Calculated properties

We ran r2SCAN on Ta2PtCu in Pmm2 and found that its states at the Fermi level per eV per atom of its element (Ta 5d) is 0.87, its states at the Fermi level per eV per atom of its element (Pt 5d) is 0.28 and its states at the Fermi level per eV per atom of its element (Cu 3d) is 0.13. When Na3OsH7 in P42/mnm is calculated with r2SCAN+SOC, the valence spin splitting is 0.00 meV, the valence spin splitting coefficient α is 0.00 eV Å, the conduction spin splitting is 0.00 meV and the conduction spin splitting coefficient α is 0.00 eV Å.